First-principles data

Q: What does LAK on r2SCAN geometries give for an In atom (bonded to 5 O; to 4 O without the defect; 2.91 Å from the defect) at an O vacancy holding two H (charge 0; as two H on metals; the missing O was bonded to 2 In and 1 Ga; nearest metals In at 2.0 Å, Ga at 2.0 Å, In at 2.9 Å, Ga at 3.6 Å and Ga at 3.9 Å) in amorphous InGaZnO4 (remark: such values missed their lab check, which had only other elements; a learned potential made the glass; includes a lasting rearrangement of the glass)?
A: The C_Q (e²qQ/h) of ¹¹⁵In is 267 MHz.

Q: What does r2SCAN ΔSCF on r2SCAN+rVV10 geometries give for a Si atom (in C4H12NSi; bonded to N and 2 C, and to N of the surface) of the adsorbed product of the step N-H* + SiMe2(NMe2)2 → N-SiMe2(NMe2)* + HNMe2 on β-Si3N4(0001) with 6.0 NH2 and 6.0 NH per nm² (coverage 0.67 per nm²) (remark: not checked against measurements; the product may have lower forms)?
A: The Si 2p3/2 core-level shift (CLS) referenced to Si with 2 N and 2 C bonded neighbours in an isolated SiMe2(NMe2)2 molecule is -1.08 eV, the initial-state part of the Si 2p3/2 shift (relative to Si bonded to 2 N and 2 C in gaseous SiMe2(NMe2)2) is -0.17 eV and the final-state (screening) part of the Si 2p3/2 shift (relative to Si bonded to 2 N and 2 C in gaseous SiMe2(NMe2)2) is -0.91 eV.

Task: estimate the CCSD(T)//ωB97X-D3(BJ) result for the gas-phase ion-pair formation e⁻ + MoCpCl → MoCp⁺ + Cl⁻ + e⁻ (remark: not checked against measurements).
Answer: thermodynamic threshold energy at 0 K 7.64 eV

Q: What does RPBE//rev-vdW-DF2 give for *CH3CH2OH + *F → *CH3CH2O + *HF on W(110) (remark: a lower minimum lies just before the saddle)?
A: The E_TS − E_IS, with the reactants adsorbed separately as the initial state is 0.44 eV.

Q: What does PBE0-D3(BJ)//ωB97X-D3(BJ) give for the gas-phase dissociative electron attachment e⁻ + RhMe(CO)3 → RhMe(CO)2⁻ + CO (remark: not checked against measurements)?
A: The thermodynamic threshold energy at 0 K is 0.20 eV.

Task: estimate the DFT (PBEsol) result for Si-doped monoclinic ZrO2 (P21/c) with 6.25% of cation sites substituted (in-plane lattice fixed to the polar phase's (001) plane at +3% biaxial strain, most stable orientation of this phase, one Zr30Si2O64 special quasirandom structure) (remark: not checked against measurements).
Answer: smallest of the three pseudocubic lattice parameters 5.111 Å, intermediate-length cell edge in the pseudocubic setting 5.189 Å and longest pseudocubic lattice parameter 5.449 Å

Task: estimate the DFT (PBEsol) result for Ni_2 cluster on the bare (0001) surface of θ-TaN with Ta as the outermost layer (lowest-energy isomer identified, without surface reaction) (remark: the same calculation in r2SCAN+rVV10 missed its lab check).
Answer: binding energy per atom relative to isolated adatoms (positive = bound) 0.02 eV, E_detach (one atom to an isolated adatom) 0.03 eV, E_form per atom (vs. bulk metal) -0.21 eV and per-atom atomization energy of the supported cluster, to free atoms and the bare surface 5.67 eV

Q: What does r2SCAN with HSE06 band edges give for Ta on Ge's site in rutile GeO2 (space group P42/mnm) (in the growth that favours it most, with chemical potentials relative to the elements of -4 eV for Ta and 0 eV for Ge) (remark: not checked against measurements)?
A: The formation energy (charge +1, Fermi level at VBM) is -1.87 eV and the formation energy with the Fermi level at midgap is 0.01 eV.

Task: estimate the r2SCAN+rVV10 result for tetragonal Hf0.5Zr0.5O2:Y,P (P42/nmc, 9.38% Y and 9.38% P relative to all cations) (stress-free, Hf13Zr13Y3P3O64 SQS supercell, one configuration) (remark: this method missed its lab check; a more distorted form of the stress-free monoclinic phase is lower; the tetragonal cell is distorted, and is tetragonal only on average).
Answer: energy relative to the monoclinic phase -144.4 meV per formula unit

Q: What does DFT (PBEsol) give for an interstitial He atom (He_i) in germanium (in the lowest-energy configuration along its migration path) (remark: the same calculation in r2SCAN missed its lab check)?
A: The triply degenerate eigenvalue of the elastic dipole tensor (q = 0, > 0 for dilatation of the crystal) is 1.9 eV.

Task: estimate the ωB97X-D3(BJ) result for the gas-phase silylation Pt(CH3)2(cod) + Si2H6 → Pt(SiH3)(CH3)(cod) + SiH3CH3 (cod: 1,5-cyclooctadiene).
Answer: ΔS_TS (298 K, 1 bar, singlet, step 1 of 2, vs. separated reactants) -191.1 J/(mol K) and ΔE_ZPE (separated reactants → transition state of singlet step 1 of 2) 11.8 kJ/mol

Task: estimate the transition-state theory on optB88-vdW//r2SCAN+rVV10 result for tetrakis(dimethylamido)hafnium adsorbed on a full inhibitor layer of butylamine (bound by BuNH2 → C4H10N* + ½ H2; 2.5 per nm²) on bare Ru(0001) (1.57 nm² cell, gas at 10 Pa) (remark: not checked against measurements; with estimated vibrations).
Answer: log10 of the equilibrium fractional coverage by the intact molecule at 250 °C, ignoring reactions -4.3

Task: estimate the ωB97X-D3(BJ) result for gaseous Si(NH2)(OMe)2⁺ (singlet, cation of: amidodimethoxosilicon).
Answer: r(Si-N) 1.640 Å, Si–O distance (center to ligand) 1.561 Å, smallest angle subtended at silicon by its nitrogen and oxygen neighbours 117 °, largest N–Si–O bond angle 123 ° and O-Si-O bond angle 120 °

Task: estimate the r2SCAN + T-matrix and Boltzmann transport result for a Nb-for-Mg substitution (Nb_Mg) in magnesium oxide (defect charge +3, concentration 1e20 cm⁻³, carrier-phonon scattering not included) (remark: this method missed its lab check on dopants that give free carriers; the defect's scattering is probably a little low).
Answer: lattice contribution to thermal conductivity at 300 K including boundary scattering with L_b = 20 nm 14.9 W/(m K), lattice contribution to thermal conductivity at 300 K including boundary scattering with L_b = 100 nm 22.2 W/(m K) and lattice contribution to thermal conductivity at 300 K including boundary scattering with L_b = 1000 nm 29.6 W/(m K)

Task: estimate the ωB97M-V//ωB97X-D3(BJ) result for the reaction GeCl2I(g) + e⁻ → GeClI⁺(g) + Cl(g) + 2e⁻ (remark: not checked against measurements).
Answer: thermodynamic threshold energy at 0 K 11.50 eV

Task: estimate the r2SCAN with semicore states result for an In atom (bonded to 5 O at 2.10 to 2.20 Å) in amorphous multicomponent oxide with In, Ga and Zn cations in a mole ratio of 3:1:1 (pristine structure from quench run 3) (remark: such values missed their lab check, which had only other elements; a learned potential made the glass).
Answer: C_Q (e²qQ/h) of ¹¹⁵In 371 MHz